Calculated properties

According to DFT (PBE), L21 TmAg2In has a shear elastic modulus of 23.3 GPa and a Young modulus of 64 GPa.
According to r2SCAN meta-GGA, K5Au4O8F (Pmmm) has a shear elastic modulus of 24 GPa and a Young modulus of 63 GPa.
At the r2SCAN meta-GGA level, ScZrAl4 (P63mc) shows a shear elastic modulus of 87 GPa and a Young modulus of 205 GPa.
According to r2SCAN meta-GGA, Pd2AgZn (P4/mmm) has a shear elastic modulus of 47 GPa and a Young modulus of 127 GPa.
At the r2SCAN+rVV10 level, KAgSe (P4/nmm) shows a shear elastic modulus of 15.2 GPa and a Young modulus of 39.7 GPa.
According to r2SCAN+rVV10, double perovskite Cs2NaScBr6 has a shear elastic modulus of 13 GPa and a Young modulus of 33 GPa.
According to r2SCAN meta-GGA, AlTa3O8 (Cmmm) has a shear elastic modulus of 129 GPa and a Young modulus of 334 GPa.
According to r2SCAN meta-GGA, CaPtBe2 (R-3m) has a shear elastic modulus of 37 GPa and a Young modulus of 97 GPa.
According to DFT (PBE), Cr3N2H (R-3m) has a shear elastic modulus of 197 GPa and a Young modulus of 465 GPa.
According to r2SCAN meta-GGA, Sc2AlSi2 (Immm) has a shear elastic modulus of 71 GPa and a Young modulus of 175 GPa.
At the r2SCAN meta-GGA level, TiNbAs (I4/mmm) shows a shear elastic modulus of 71 GPa and a Young modulus of 186 GPa.
According to r2SCAN meta-GGA, Ta3Mo2Ru3B2 (Amm2) has a shear elastic modulus of 104 GPa and a Young modulus of 277 GPa.
At the r2SCAN meta-GGA level, barium hydroxide bromide (Pnma) shows a shear elastic modulus of 11 GPa and a Young modulus of 29 GPa.
At the r2SCAN meta-GGA level, ScCu2 (I4/mmm) shows a shear elastic modulus of 46 GPa and a Young modulus of 122 GPa.
According to r2SCAN meta-GGA, NiGa2 (Fm-3m) has a shear elastic modulus of 43 GPa and a Young modulus of 115 GPa.
At the DFT (PBE) level, CeRh4In3 (Cmmm) shows a shear elastic modulus of 21 GPa and a Young modulus of 60 GPa.
At the r2SCAN meta-GGA level, full-Heusler Ru2TiGa shows a shear elastic modulus of 99 GPa and a Young modulus of 259 GPa.
According to DFT (PBE), Ir2ZrGa (I4/mmm) has a shear elastic modulus of 77 GPa and a Young modulus of 206 GPa.
At the r2SCAN+rVV10 level, K2Tl8Se5 (I422) shows a shear elastic modulus of 13 GPa and a Young modulus of 32 GPa.
According to DFT (PBE), Ce2C3 (I-43d) has a shear elastic modulus of 70.5 GPa and a Young modulus of 176 GPa.
At the r2SCAN meta-GGA level, CaBeAs2 (P21/m) shows a shear elastic modulus of 45.3 GPa and a Young modulus of 109 GPa.
At the r2SCAN+rVV10 level, trichloroborane (P63/m) shows a shear elastic modulus of 5 GPa and a Young modulus of 13 GPa.
According to DFT (PBE), full-Heusler Ni2ZrSn has a shear elastic modulus of 47 GPa and a Young modulus of 126 GPa.
At the r2SCAN meta-GGA level, Sc3Ni2Al4 (P-6) shows a shear elastic modulus of 62 GPa and a Young modulus of 155 GPa.
According to r2SCAN meta-GGA, BeAl2TiO6 (P21) has a shear elastic modulus of 128.8 GPa and a Young modulus of 322 GPa.
At the r2SCAN+rVV10 level, Na2Tl10O5I2 (C2/m) shows a shear elastic modulus of 8 GPa and a Young modulus of 21 GPa.
According to DFT (PBE), AlBF6 (Fm-3m) has a shear elastic modulus of 68 GPa and a Young modulus of 176 GPa.
According to r2SCAN+rVV10, Cs2FeCrF8 (P-62m) has a shear elastic modulus of 22 GPa and a Young modulus of 56 GPa.
According to r2SCAN meta-GGA, YCoIr2B2 (Cmmm) (no spin) has a shear elastic modulus of 134 GPa and a Young modulus of 342 GPa.
At the r2SCAN meta-GGA level, otavite (cadmium(II) carbonate) (R-3c) shows a shear elastic modulus of 36 GPa and a Young modulus of 97 GPa.
At the r2SCAN meta-GGA level, GdIr3BeB (P63/mmc) shows a shear elastic modulus of 128 GPa and a Young modulus of 324 GPa.
At the r2SCAN+rVV10 level, holmium oxide chloride (P4/nmm) shows a shear elastic modulus of 44 GPa and a Young modulus of 114 GPa.